the decomposition of surface-bound CH$_3$CCHC(C)O to surface-bound CH$_3$CCHCC and oxygen adatom on Mo(321) was studied in rev-vdW-DF2 (remark: this method missed its lab check), where its activation barrier from the adsorbed reactant equals 0.58 eV. Within r2SCAN+rVV10//rev-vdW-DF2, Ru(CH$_3$C(CH)CHC(CH$_2$)CH$_3$)* → Ru* + CH$_3$C(CH)CHC(CH$_2$)CH$_3$* on Ru(10$\bar{1}$5) (remark: the same calculation in rev-vdW-DF2 missed its lab check; the barrier may be far too high, as the path may not begin at the reactant's lowest pose) is found to have an activation barrier from the adsorbed reactant of 1.56 eV.